DFT results

Si₂Cl₆* → SiCl₂SiCl₃* + Cl* on Co/Si-terminated CoSi(100) with 1.9 (Cp) per nm² already adsorbed, supercell area of 1.56 nm² by rev-vdW-DF2 => length of the breaking Si-Cl bond in the transition state 2.87 Å, abs(ν_imag) at the TS, rigid slab 82 cm-1, net Bader charge on the adsorbate in the activated complex -0.79 e, ΔE_ZPE‡ for the forward reaction -0.01 eV
reaction SiH3Cl* → SiH3* + Cl* on Si-terminated PtSi(011) (axes b < a < c) precovered with 6.3 Cl per nm², supercell area of 1.58 nm² by rev-vdW-DF2 (remark: the surface itself rearranges) => length of the breaking Si-Cl bond in the transition state 2.38 Å, abs(ν_imag) at the TS, rigid slab 200 cm-1, net Bader charge on the adsorbate in the activated complex -0.05 e, ΔE_ZPE‡ for the forward reaction -0.01 eV
dissociation of adsorbed Si₂Cl₆ into adsorbed SiCl₂SiCl₃ and Cl on the I-covered, Si-terminated TaSi₂(101̄2) surface (5.2 I nm⁻²), supercell area of 1.53 nm² by rev-vdW-DF2 (remark: the saddle has no imaginary mode on a rigid slab) => length of the breaking Si-Cl bond in the transition state 2.33 Å, net Bader charge on the adsorbate in the activated complex -0.75 e, ΔE_ZPE‡ for the forward reaction -0.03 eV
the reaction SiH3Cl* → SiH3* + Cl* on Si-terminated tetragonal WSi2(112) precovered with 9.6 CO per nm², 1.24 nm² cell by rev-vdW-DF2 (remark: the layer has a lower arrangement that the search missed; the surface itself rearranges; counts from the reactant's rearranged layer; the top may be too high, as its layer is in a higher form than the reactant's; the search may have missed a lower arrangement of the layer; may include a further rebuilding of the surface; the layer is metastable) => length of the breaking Si-Cl bond in the transition state 2.37 Å, abs(ν_imag) at the TS, rigid slab 221 cm-1, net Bader charge on the adsorbate in the activated complex -0.18 e, ΔE_ZPE‡ for the forward reaction -0.04 eV
SiH₃Cl(ads) → SiH₃(ads) + Cl(ads) on MoSi₂(112) (tetragonal, Si termination, F precoverage 16.9 nm⁻²), supercell area of 1.24 nm² by rev-vdW-DF2 (remark: the layer has a lower arrangement that the search missed; the surface itself rearranges; may include a further rebuilding of the surface) => length of the breaking Si-Cl bond in the transition state 2.88 Å, abs(ν_imag) at the TS, rigid slab 149 cm-1, net Bader charge on the adsorbate in the activated complex -0.26 e, ΔE_ZPE‡ for the forward reaction -0.02 eV